DFT results

Cu2Al2Te3Se [#5] was studied in strained cells' levels (r2SCAN, without spin-orbit coupling), where its electron deformation potential equals 4.4 eV.
Within HSE, Mg3Al2N4 [#15] is found to have a lattice thermal conductivity along the a axis at room temperature from the Boltzmann transport equation with HSE06 of 8.19 W m-1 K-1, a HSE06 phonon thermal conductivity in the b direction at room temperature from Boltzmann transport theory of 8.52 W m-1 K-1, a lattice thermal conductivity along the c axis at room temperature (BTE, HSE06) of 9.92 W m-1 K-1, a κ-weighted median phonon MFP (HSE06, BTE, 300 K) of 40.6 nm, an isotopically pure mean κL at room temperature (HSE06, BTE) of 8.96 W m-1 K-1 and a four-phonon scattering fraction for heat-carrying phonons at room temperature (BTE, HSE06) of 12.7 %.